When the TlSm (1 1 0) surface (space group Pm-3m) (5.5 Å thick film) is calculated with PET-OMat-S (machine-learned potential), the surface energy per unit area is 0.8 J/m².
We ran SevenNet-l3i5+D3(BJ) (machine-learned potential) on a neutral Hg vacancy (site 1 of 4) in Hg7STe6 (space group I-4m2) (28-atom cell, from the pure elements) and found that its formation enthalpy is 0.8 eV.
When a Pd substitutional on Au in Zn3Au2 (space group P-3m1) (1/18 substitution) is calculated with rev-vdW-DF2, the N(E) within ~0.4 eV of EF is 0.340 states/eV per atom.
When a neutral Cu self-interstitial in CuAu8Ge2 (space group C2/m) (vs. pure elements, 33 atoms/cell) is calculated with HSE06 (remark: doubtful: it includes the strain energy of another functional's geometry), the formation enthalpy is 0.1 eV.
We ran PBEsol on the Ga5Mg (0 1 0) surface (space group C2/m) (8.0 Å thick film) and found that its mean nearest-neighbor separation is 2.839 angstrom, its z_max − z_min of the slab's atomic positions is 6.266 angstrom and its shortest interatomic distance d_min is 2.797 angstrom.
We ran PBEsol on a Ti substitutional on Mn in GaMnGe (space group P4/nmm) (1/8 substitution) and found that its substitution energy is -0.5 eV.
We ran PBEsol on TiNaK2OF5 (space group I4mm) and found that its a-axis length is 5.868 angstrom and its lattice constant c is 8.385 angstrom.
We ran RPA@r2SCAN on Ge3C5 (space group Cm) and found that its E_f is 0.6 eV/atom.
When a (100) film of NbPd (about 9 Å thick (on the ordered crystal's own axes), with Ta for the outermost Nb) is calculated with optB88-vdW, the N(E) within ~0.2 eV of EF is 0.982 states/eV per atom.
We ran PBEsol on a P substitutional on N (site 2 of 5) in Ga3In3N5As (space group P3m1) (1/20 substitution) and found that its theoretical occupied-unoccupied gap is 0.000 eV.
When a neutral Al-site vacancy in Al2VTi (space group P4/mmm) (vs. pure elements, 36 atoms/cell) is calculated with rMS-RPBEl (remark: doubtful: it includes the strain energy of another functional's geometry), the formation enthalpy is 3.0 eV.
We ran PBEsol on the (100) surface of Lu4Hf3O12 (space group P-1) (12.0 Å film) and found that its E_vac − E_VBM is 5.6 eV.
We ran vdW-DF-C09 on a Ru substitutional on Hf (4-fold site) in Hf3Si2 (space group P4/mbm) (1/24 substitution) and found that its N(E) within ~0.4 eV of EF is 0.638 states/eV per atom.
We ran PBEsol on a slab cut parallel to the (001) plane of Ni3Nb (thickness of about 14 Å, with substitution of the outermost Nb by Ta) and found that its mean nearest-neighbor separation is 2.476 angstrom, its z_max − z_min of the atomic positions is 11.74 angstrom and its shortest interatomic distance between a substituted site and the remainder of the film is 2.470 angstrom.
When TaZr2Ge6 (space group C222) is calculated with r2SCAN, the volume per atom is 17 Å3/atom.
When FrHPo (space group Amm2) is calculated with PBEsol, the Hill shear modulus is 6.98 GPa, the VRH Young's modulus is 18.09 GPa, the Poisson's ratio (Voigt–Reuss–Hill average) is 0.296, the longitudinal acoustic velocity (polycrystalline average) is 1.931 km s⁻¹, the transverse elastic wave velocity in the polycrystal is 1.038 km s⁻¹ and the elastic Debye temperature θD is 103.5 K.
When a Rh substitutional on In in InSiTe3 (space group P-31m) (1/6 substitution) is calculated with r2SCAN+rVV10, the substitution energy is 0.1 eV.
We ran LDA on the (100) surface of MgSnP (space group P4/nmm) (4.4 Å film) (remark: doubtful) and found that its vacuum work function is 4.3 eV.
When MoTiHf2Si2 (space group P21/m) is calculated with TASK, the N(E) within ~0.4 eV of EF is 0.544 states/eV per atom.
We ran r2SCAN on a B substitutional on In (site 2 of 2) in Al3GaIn2As6 (space group P3m1) (1/8 substitution) and found that its a-axis length is 4.076 angstrom, its lattice constant c is 19.94 angstrom, its mean dopant–neighbour distance over the 4 closest atoms is 2.172 angstrom and its ΔV/V (per-atom volumes) is -2.913 %.
When the Sn3Pd2RhYLa2 (0 1 0) surface (space group Amm2) (6.5 Å thick film) is calculated with HSE06, the N(E) within ~0.2 eV of EF is 0.488 states/eV per atom.
We ran HSE06 on a neutral Fe-site vacancy (next to 4 Fe and 4 Mn) in AlFe2Mn (space group F-43m) (32-atom supercell) and found that its N(E) within ~0.4 eV of EF is 0.357 states/eV per atom, its spin polarization ratio near the Fermi energy is -9.18 %, its total spin moment per cell is 29.12 μ_B and its max. atomic spin moment ms is 3.818 μ_B.
We ran LDA on the Ag3W5 (1 0 0) surface (space group Immm) (8.3 Å thick film) and found that its N(E) within ~0.2 eV of EF is 0.840 states/eV per atom.
When a Ta substitutional on Ti in Nb2Ti3Ge3 (space group P63/mcm) (1/12 substitution) is calculated with PBEsol, the N(E) within ~0.4 eV of EF is 0.741 states/eV per atom.